* CuInP2S6-type AgBiP2Se6 monolayer, uniform P reversal, clamped lattice: r2SCAN+rVV10 (remark: not checked against measurements) barrier to ferroelectric switching 1.11 meV per 10-atom cell
* a CuInP2S6-type monolayer of CuInP2Se6, at +1% biaxial strain, uniform polarization reversal at fixed lattice: DFT (LDA) (remark: not checked against measurements) barrier to ferroelectric switching 72.83 meV per 10-atom cell